Calculated properties

[r2SCAN ΔSCF on r2SCAN+rVV10 geometries] (2×2)-O_hcp/Ru(0001) at θ_O = 0.25, Si atom (in a molecule with no bond to the surface; bonded to O and 3 C) of intact adsorbed SiMe3(OMe), coverage 0.99 per nm² (remark: its lab check passed, but had no case like this; the hole is probably overscreened in this small cell): E_B(Si 2p3/2) (E_F = 0, calibrated to one experimental line) = 100.99 eV
[LAK on r2SCAN geometries] a-In-Zn-O (cation ratio In:Zn = 1:5), In atom (bonded to 5 O; to 6 O without the defect; 2.26 Å from the defect) at an O vacancy (charge +2; the missing O was bonded to 1 In and 3 Zn; nearest metals Zn at 2.2 Å, In at 2.3 Å, Zn at 2.3 Å, Zn at 2.5 Å and Zn at 3.3 Å) (remark: such values missed their lab check, which had only other elements; a learned potential made the glass): ¹¹⁵In quadrupole coupling C_Q (eQV_zz/h) = 292 MHz
[LC-ωPBE-D3(BJ)/SMD//B3LYP-D4] Si–Si oxidation in Si(OH)3–Si(SiH3)3 (Si cluster model) by CH3COOOH(aq), 3 further explicit waters, etchant at 1 mol/L, multistep oxidation (remark: this method missed its lab check; in ωB97M-V/SMD it lies below a neighboring minimum, so is no barrier from that side): TS2 free energy referenced to the free reactants (H-transfer step, T = 25 °C) = 59.6 kJ mol⁻¹
[B3LYP-D4/C-PCM] second TS in the oxidation of the Si-Ge linkage of the SiH2(GeH3)-GeH3 SiGe cluster by H2O2 in aqueous solution, 6 further explicit waters, etchant at 1 mol/L, multistep oxidation; at this point: Ge-O forms, Si-Ge breaks, O-O breaks and 3 H transfers: Si-Ge bond distance (bond to the leaving group) = 2.562 Å, imag. freq. (abs. value) = 473 cm-1
[DD-PBE0 on HSE06 geometries] diamond cubic Si, Te_Si–Sn_Si, charge +1, spin 1/2, about C3v symmetry, nucleus: Si with 4 Si at 2.35 to 2.36 Å, 4.47 Å from the atom with the most spin, mean of 3 alike (remark: probably depends on the cell's size): spin-up minus spin-down electron count in the atom's Voronoi cell = 0.002 electrons
[ωB97M-V/SMD//B3LYP-D4 with no outer waters] [MoOF(OH)3(H2O)]⁻ anion in water, distorted octahedral, doublet: E_HOMO = -8.327 eV, LUMO level (possibly a diffuse orbital) = 0.730 eV, continuum solvation energy = -327.6 kJ mol⁻¹, dipole moment relative to the centre of mass = 9.54 D
[HISS] Al on Hf's site near the interface of monoclinic HfO2(001) on amorphous SiO2, 0.6 Å into the monoclinic HfO2 from interface 2, at a site bonded to 7 O (remark: one site in one model; involves a charge at which the stack's own anions bond to each other; the same calculation in HSE06 missed its lab check): effective correlation energy U_eff at charge state 0 = -0.13 eV
[PBEsol on HSE06 geometries] monoclinic ZrO2 [P21/c], Ag on Zr's site, charge 0, spin 1/2, about C1 symmetry, nucleus: O with 3 Zr at 2.08 to 2.18 Å and 1 O at 2.36 Å, 2.36 Å from the atom with the most spin (remark: a lower, rearranged state exists): isotropic ¹⁷O hyperfine constant A_iso = -25.3 MHz, uniaxial hyperfine constant b of the oxygen-17 nucleus (A∥ = a + 2b) = -36.8 MHz, ¹⁷O NQCC = -3.46 MHz, spin-up minus spin-down electron count in the atom's Voronoi cell = 0.237 electrons
[harmonic transition-state theory on r2SCAN+rVV10//rev-vdW-DF2] reaction cyclo[CH(SiI3)CHCHCHCH]* → (Cp)* + SiI3* on Si-terminated ZrSi2(021) (axes c < a < b) (remark: the same calculation in rev-vdW-DF2 missed its lab check on barriers): log10 of the forward rate constant in s⁻¹ at 200 °C = -0.6, log10 of the forward rate constant in s⁻¹ at 300 °C = 2.0, log10 of the forward rate constant in s⁻¹ at 400 °C = 3.9, log10 of the site-normalized backward rate constant in s⁻¹ at unit coverages, 300 °C = -4.2, log10 of the reaction probability per gas-surface collision at 300 °C = -1.6
[a mean-field microkinetic model on RPBE//rev-vdW-DF2 (worse than guessing on published processes)] thermal ALD of TiSi on Si-terminated TiSi(210) (axes b < c < a) from Ti(CH3)2Cp2, then SiCl4, then H2, doses: 10 Pa for 2 s then 100 Pa for 10 s then 100 Pa for 10 s, with 5 s purges (remark: this model missed its lab check; growth from the precursor alone may be false; the model has no sink for the precursor's carbon, so any that stays limits growth; some by-products' volatility is assumed; no growth of TiSi; that may be false, as this functional puts deposition too far uphill): net GPC (Si, 400 °C) = 0.00 atoms/nm², net GPC (Ti, 400 °C) = 0.00 atoms/nm²
[r2SCAN ΔSCF] rhombohedral AlLaO3 [No. 167], H_i–Ca_La, charge 0, atom: Al with 6 O at 1.82 to 2.05 Å, 2.0 Å from the defect (remark: such values missed their lab check, which had only other elements): Al 2p core-level shift (CLS) referenced to the ideal bulk crystal = 0.22 eV, Al 2p initial-state CLS vs. defect-free bulk = 0.23 eV, final-state term of the Al 2p CLS (referenced to the defect-free bulk) = -0.01 eV
[HISS] interstitial O near the interface of amorphous HfO2 on amorphous InGaZnO4, 5.5 Å into the amorphous HfO2 from interface 2, bonded to 2 Hf + 1 O at charge +2, bonded to 3 Hf at charge -2 (remark: one site in one model; the defect moves or rebonds away from this site; not converged with the cell's size; the same calculation in HSE06 missed its lab check): thermodynamic transition level ε(0/-2) relative to the valence band maximum of amorphous InGaZnO4 = 2.60 eV